[r2SCAN+rVV10] W(110)/Re-ended rhenium diboride-type ReB₂(0001) stack: interfacial spacing d = 2.29 angstrom
[r2SCAN+rVV10] Cr(110) on Al2O3(01−12) (corundum structure): interfacial spacing d = 1.92 angstrom
[r2SCAN+rVV10] Li(110)/rock salt-type ScN(001) stack: interfacial spacing d = 2.34 angstrom
[r2SCAN+rVV10] Ni(111)/rock salt-type VC(110) stack: interfacial spacing d = 1.60 angstrom
[r2SCAN+rVV10] Hf(0001) on Bi2O3(010) (bismite structure) (remark: the interface didn't stay intact): interfacial spacing d = 0.91 angstrom
[r2SCAN+rVV10] Sb(0001)/orthorhombic perovskite-type LaGaO₃(100) stack: interfacial spacing d = 2.54 angstrom
[r2SCAN+rVV10] La(111) on Mg-ended KMgF3(001) (cubic perovskite structure): interfacial spacing d = 2.78 angstrom
[r2SCAN+rVV10] Au(111)/Y-ended aluminium diboride-type YB₂(0001) stack: interfacial spacing d = 2.53 angstrom